{"compound": "ZrTiPd2Cu2Al2", "space_group": "P-4m2", "system": "Sc substituting for Ti, 1 in 4", "method": "GGA-PBEsol", "density of states N(E) averaged over approximately EF ± 0.4 eV [states/eV per atom]": 0.472}
{"compound": "Ba2 Cu1 Ir1 O6", "space_group": "Fm-3m, #225", "system": "Ni-for-Cu substitution, substitution level 1/4", "method": "HSE", "density of states N(E) averaged over approximately EF ± 0.4 eV [states/eV per atom]": 0.002, "total spin moment per cell [Bohr magnetons]": 17, "largest single-site spin moment (m_max) [Bohr magnetons]": 1.794}
{"compound": "Ti3CrN4", "space_group": "Pmmm", "method": "r²SCAN", "density of states N(E) averaged over approximately EF ± 0.4 eV [states/eV per atom]": 0.413, "spin polarisation in the vicinity of the Fermi level [%]": 7.09, "largest single-site spin moment (m_max) [Bohr magnetons]": 2.513}
{"compound": "Ag5 Al3", "space_group": "I4mm, #107", "system": "Li-for-Ag substitution (site 2 of 4), x_Li = 10%", "method": "HSE", "density of states N(E) averaged over approximately EF ± 0.4 eV [states/eV per atom]": 0.198}
{"compound": "zirconium monosulfide (ZrS)", "space_group": "P4/nmm, #129", "system": "Li-for-Zr substitution, x_Li = 12.5%", "method": "GGA-PBEsol", "density of states N(E) averaged over approximately EF ± 0.4 eV [states/eV per atom]": 0.504}
{"compound": "Ge2 In3 Mg3 Ni1", "space_group": "P31m, #157", "system": "neutral Ge antisite on the Mg site, cell size N_atoms = 27", "method": "HSE", "density of states N(E) averaged over approximately EF ± 0.4 eV [states/eV per atom]": 0.233}
{"compound": "Au2 Si3 Y2", "space_group": "P2_1/m, #11", "method": "r²SCAN", "density of states N(E) averaged over approximately EF ± 0.4 eV [states/eV per atom]": 0.268}
{"compound": "Ge1 Hf3 Ru4", "space_group": "Pmmm, #47", "system": "Si-for-Ge substitution, substitution level 1/4", "method": "r²SCAN", "density of states N(E) averaged over approximately EF ± 0.4 eV [states/eV per atom]": 0.216}